First-principles data

compound, space group, method, result
TlMnVSe3, "Cmcm, #63", r²SCAN, density of states at the Fermi level with spin-orbit coupling 0.21 per eV per atom
CeBr3Cl, "Imma, #74", r²SCAN+rVV10, energy spacing of the two uppermost valence bands 0.34 eV
CaEu2NbO6, "P2_1/c, #14", r²SCAN, nearest-neighbour bond length d(Nb–O) 1.99 Å; nearest-neighbour bond length d(Ca–O) 2.29 Å; nearest-neighbour bond length d(Eu–O) 2.35 Å
Sc4Al3Ge, "Pmm2, #25", r²SCAN, imaginary part of the interband dielectric function at 3 eV 9.2; imaginary part of the interband dielectric function at 5 eV 11